Calculated properties

formula, system, method, remark, result
isolated neutral Li–Os diatomic system, "lowest electronic state found, relative to the separated-atom limit", scalar-relativistic PBE0, not checked against measurements, interaction potential at an internuclear distance of 0.125 Å 9475.0 eV; interaction potential at an internuclear distance of 0.15 Å 6740.5 eV; interaction potential at an internuclear distance of 0.2 Å 3718.8 eV; interaction potential at an internuclear distance of 0.25 Å 2260.8 eV; interaction potential at an internuclear distance of 0.3 Å 1479.1 eV; interaction potential at an internuclear distance of 0.35 Å 1011.8 eV
isolated neutral Co–Rb diatomic system, "lowest electronic state found, relative to the separated-atom limit", scalar-relativistic LDA, not checked against measurements, interaction potential at an internuclear distance of 1.2 Å 37.21 eV; interaction potential at an internuclear distance of 1.3 Å 22.27 eV; interaction potential at an internuclear distance of 1.4 Å 12.91 eV; interaction potential at an internuclear distance of 1.5 Å 7.117 eV; interaction potential at an internuclear distance of 1.6 Å 3.640 eV; interaction potential at an internuclear distance of 1.8 Å 0.508 eV
isolated neutral Ti–Ir diatomic system, "lowest electronic state found, relative to the separated-atom limit", scalar-relativistic r2SCAN, "not checked against measurements; r2SCAN's free Ti atom has a configuration that isn't the lowest in CCSD(T); lacks spin-orbit coupling, which matters here", interaction potential at an internuclear distance of 1 Å 131.9 eV; interaction potential at an internuclear distance of 1.1 Å 77.29 eV; interaction potential at an internuclear distance of 1.2 Å 43.96 eV; interaction potential at an internuclear distance of 1.3 Å 23.49 eV; interaction potential at an internuclear distance of 1.4 Å 10.89 eV; interaction potential at an internuclear distance of 1.5 Å 3.366 eV
an isolated pair of neutral Sc and Re atoms, "lowest electronic state found, relative to the separate atoms", scalar-relativistic PBE0, not checked against measurements, interaction potential at an internuclear distance of 0.7 Å 642.3 eV; interaction potential at an internuclear distance of 0.8 Å 371.6 eV; interaction potential at an internuclear distance of 0.9 Å 218.3 eV
an isolated pair of neutral B and I atoms, "lowest electronic state found, relative to the separate atoms", scalar-relativistic r2SCAN, not checked against measurements, interaction potential at an internuclear distance of 0.5 Å 600.3 eV; interaction potential at an internuclear distance of 0.6 Å 350.3 eV; interaction potential at an internuclear distance of 0.7 Å 212.4 eV; interaction potential at an internuclear distance of 0.8 Å 135.1 eV; interaction potential at an internuclear distance of 0.9 Å 89.17 eV; interaction potential at an internuclear distance of 1 Å 59.60 eV
isolated neutral Hf–Ir diatomic system, "lowest electronic state found, relative to the separated-atom limit", scalar-relativistic Hartree-Fock, not checked against measurements, interaction potential at an internuclear distance of 1 Å 274.3 eV
isolated neutral He–I diatomic system, "lowest electronic state found, relative to the separated-atom limit", scalar-relativistic r2SCAN, not checked against measurements, interaction potential at an internuclear distance of 0.8 Å 62.82 eV; interaction potential at an internuclear distance of 0.9 Å 40.34 eV; interaction potential at an internuclear distance of 1 Å 26.61 eV; interaction potential at an internuclear distance of 1.1 Å 18.09 eV; interaction potential at an internuclear distance of 1.2 Å 12.60 eV; interaction potential at an internuclear distance of 1.3 Å 8.937 eV
isolated neutral Kr–Rb diatomic system, "lowest electronic state found, relative to the separated-atom limit", scalar-relativistic Hartree-Fock, not checked against measurements, interaction potential at an internuclear distance of 3.5 Å 0.168 eV; interaction potential at an internuclear distance of 3.75 Å 0.116 eV